Relaxed structures from a DFT study of these cases:
- bulk wurtzite Al0.67Sc0.33N; ordered alloy with zigzag chains of the rarer cation, stress-free
- bulk bcc Mo; stress-free
- a shorted capacitor of wurtzite Al0.67Sc0.33N (0001) between Mo(110) electrodes; 8 cation planes thick, ordered alloy with zigzag chains of the rarer cation, bcc Mo strained to fit the film, abrupt single-domain model

They can include metastable forms, forms that only their symmetry keeps from distorting, and reference structures, such as a clean host or a free molecule. Many lattices were held, and may come from another functional. Learned potentials proposed many of the starting structures, and made any amorphous part.

A periodic stack of film and electrode (48 Al, 60 Mo, 71 N and 24 Sc atoms), relaxed in r2SCAN+rVV10 with its third lattice vector free:
203
Lattice="5.6364 0 0 -2.8182 14.7152 0 -2.0373 -0.3544 31.4464" pbc="T T T"
Al -0.105 6.534 0.016
N 2.837 1.806 1.823
N -0.018 3.087 1.833
N 2.97 11.628 1.822
N 0.12 12.844 1.817
N 0.025 6.637 1.891
N 2.836 7.953 1.871
N 5.424 0.007 2.111
N 2.548 4.865 2.097
N -0.168 9.758 2.066
Sc -0.912 14.662 2.215
Sc -0.996 4.888 2.339
Sc 1.939 9.796 2.275
Al -1.011 8.089 2.447
Al 1.87 13.002 2.439
Al 4.593 1.676 2.468
Al 1.754 3.197 2.464
Al 1.781 6.551 2.498
Al -0.931 11.441 2.461
N 4.522 1.779 4.332
N 1.688 3.076 4.332
N -1.086 7.991 4.333
N -1.049 11.547 4.327
N 1.768 12.883 4.312
N 1.722 6.658 4.371
N -0.879 4.876 4.533
N 1.999 9.784 4.489
N 1.985 -0.047 4.576
Sc -0.132 -0.018 4.727
Sc 2.67 4.869 4.836
Sc -0.085 9.754 4.802
Al 2.759 1.67 4.907
Al -0.074 3.208 4.945
Al -0.062 6.55 4.94
Al 2.778 8.104 4.928
Al 2.808 11.444 4.92
Al -0.004 12.971 4.898
N 2.85 1.759 6.796
N 0.02 3.09 6.82
N 0.017 6.652 6.821
N 2.844 8 6.814
N 2.875 11.567 6.801
N 0.068 12.881 6.787
N -0.184 -0.026 6.969
Sc 1.899 -0.046 7.049
N 2.595 4.863 7.015
N -0.192 9.776 6.998
Sc -0.949 4.876 7.323
Sc 1.896 9.784 7.318
Al 4.627 1.641 7.39
Al 1.795 3.184 7.415
Al 1.798 6.555 7.412
Al -1.013 8.101 7.413
Al -0.989 11.456 7.396
Al 1.837 13.009 7.382
N 4.547 1.713 9.278
N 1.719 3.039 9.296
N 1.728 6.653 9.294
N -1.088 7.999 9.292
N -1.077 11.605 9.282
N 1.749 12.938 9.272
N -0.863 4.856 9.485
N 1.973 9.797 9.478
Sc -0.087 -0.027 9.778
Sc 2.678 4.867 9.814
Sc -0.122 9.778 9.803
Al 2.794 1.642 9.913
Al -0.059 3.178 9.909
Al -0.053 6.551 9.901
Al 2.77 8.098 9.9
Al -2.856 11.472 9.9
Al -0.009 13.004 9.904
N 2.844 1.704 11.779
N 0.019 3.068 11.779
N 0.018 6.652 11.772
N 2.839 7.994 11.774
N -2.781 11.582 11.77
N 0.039 12.943 11.769
N -0.163 -0.028 11.878
N -0.205 9.782 11.946
N 2.596 4.859 11.963
Sc -0.936 4.867 12.306
Sc 1.893 9.785 12.299
Sc 1.878 -0.035 12.43
Al -0.998 1.619 12.407
Al 1.799 3.171 12.398
Al 1.791 6.558 12.397
Al -1.02 8.092 12.392
Al -0.999 11.469 12.379
Al 1.835 13.033 12.394
N -1.054 11.577 14.242
N -1.08 1.706 14.284
N 1.734 3.055 14.264
N 1.703 6.67 14.272
N -1.103 7.987 14.266
N 1.761 12.946 14.267
N -0.847 4.852 14.433
N 1.986 9.796 14.43
N 1.955 -0.032 14.551
Sc 2.681 4.871 14.766
Sc -0.112 9.769 14.777
Al -0.043 3.178 14.895
Al -0.075 6.543 14.907
Al 2.759 8.099 14.89
Al -2.831 11.475 14.867
Al -0.019 12.99 14.923
Sc -0.123 -0.029 14.977
Al 2.786 1.658 14.953
N -2.714 11.569 16.729
N 2.885 1.781 16.836
N 0.037 3.075 16.765
N 2.55 4.877 16.835
N -0.04 6.646 16.797
N 2.816 7.992 16.78
N 0.09 12.864 16.779
N -0.171 9.752 16.88
N -0.187 -0.035 17.119
Sc 1.909 9.808 17.315
Sc 1.962 -0.058 17.418
Al 1.806 3.234 17.431
Sc -1.005 4.841 17.369
Al 1.754 6.518 17.379
Al -1.039 8.143 17.421
Al -0.938 11.399 17.423
Al -0.974 1.674 17.503
Al 1.866 12.955 17.457
Mo -0.392 -0.073 19.73
Mo 1.582 4.877 19.914
Mo 0.478 9.808 19.942
Mo 3.357 2.381 19.99
Mo 0.535 2.482 19.977
Mo -0.303 7.222 19.986
Mo 2.498 7.364 19.959
Mo -2.252 9.806 20.048
Mo -1.301 4.836 20.146
Mo 1.434 12.229 20.052
Mo -1.383 12.263 20.052
Mo 2.409 -0.061 20.156
Mo -1.311 1.197 22.164
Mo 1.46 1.178 22.165
Mo -0.34 3.629 22.187
Mo 2.433 3.627 22.179
Mo -2.252 6.098 22.182
Mo 0.603 6.091 22.166
Mo -1.302 8.544 22.155
Mo 1.494 8.549 22.155
Mo -3.232 10.981 22.176
Mo -0.404 10.998 22.189
Mo -2.317 13.461 22.21
Mo 0.559 13.462 22.204
Mo -0.381 -0.026 24.412
Mo 2.423 -0.027 24.425
Mo 0.569 2.419 24.422
Mo 3.396 2.414 24.414
Mo -1.293 4.872 24.426
Mo 1.54 4.877 24.41
Mo -0.384 7.31 24.391
Mo 2.438 7.324 24.387
Mo -2.281 9.774 24.382
Mo 0.528 9.766 24.394
Mo -1.353 12.224 24.416
Mo 1.439 12.226 24.412
Mo 0.636 6.095 26.62
Mo -1.363 8.542 26.593
Mo 1.455 8.547 26.567
Mo -3.295 11.017 26.577
Mo -2.323 13.429 26.643
Mo 0.513 13.447 26.623
Mo -1.282 1.186 26.68
Mo 1.52 1.193 26.653
Mo 2.51 3.629 26.669
Mo -0.304 3.661 26.669
Mo -2.192 6.102 26.653
Mo -0.466 10.987 26.678
Mo 2.338 0.072 28.735
Mo -2.639 9.974 28.688
Mo -2.035 2.33 28.849
Mo 1.783 4.817 28.795
Mo -0.254 7.254 28.757
Mo -1.371 12.218 28.824
Mo -0.425 -0.23 28.867
Mo 0.614 2.458 28.9
Mo -1.282 4.932 28.852
Mo -3.185 7.494 28.885
Mo 0.189 9.562 28.959
Mo 1.255 12.219 28.955
N -3.008 11.266 30.548
N 2.317 1.495 30.566
N -0.549 2.645 30.727
N -0.202 12.546 30.738
N -0.399 6.296 30.752
N -3.12 7.63 30.952
N 2.605 4.564 31.138
N 0.033 9.458 31.206
Sc 3.459 -0.303 31.299
Sc 0.517 4.489 31.34
Sc -2.071 9.389 31.294
N -2.924 14.309 31.29
Al 0.612 1.286 31.401
Al -2.27 2.888 31.436
Al 0.733 7.719 31.427
Al 0.84 11.113 31.422
Al -2.019 12.682 31.399
